At the PBEsol+DMFT level, the zirconium niobium carbide ZrNb3C4 (Pm-3m, #221) shows a calculated electronic band gap of 0.00 eV.
According to hybrid DFT (HSE06), the copper aluminum gallium oxide CuAl4GaO8 (R3m, #160) has an incompressibility of 207 GPa.
At the GFN1-xTB (tight binding) level, TiIr7 (Fm-3m) (+1% biaxial strain in the (001) plane) shows a softest optical mode frequency at q = 0 (negative if unstable) of 78.75 cm-1.
According to DFT (r2SCAN), the Ru-Rh-Pt-Al compound RuRhPtAl3 (Amm2, #38) (ε_biax = -3% in the (001) plane) has a largest Rh–ligand distance in the first coordination shell of 3.012 angstrom and a lattice strain perpendicular to the (001) planes of 2.457 %.
At the PET-MAD-S 1.6 (machine-learned potential) level, the cadmium selenide CdSe (R3m, #160) (-1% uniaxial strain parallel to [1-100]) (remark: without LO-TO splitting) shows a highest-frequency Γ mode without LO–TO splitting of 199 cm-1.
According to AM05, the Cr-Pt compound Cr2Pt (Fd-3m, #227) has a density of electronic states g(E) within roughly 0.2 eV on either side of the Fermi level of 1.108 states/eV per atom.
According to SevenNet-l3i5+D3(BJ) (machine-learned potential), C2BrNO (P-1, #2) (external pressure of 1.5 GPa) has a softest optical mode frequency at q = 0 (negative if unstable) of 36.38 cm-1.
At the MACE-MPA-0 (machine-learned potential) level, In3B2P3As2 (Imm2, #44) shows an incompressibility of 72 GPa.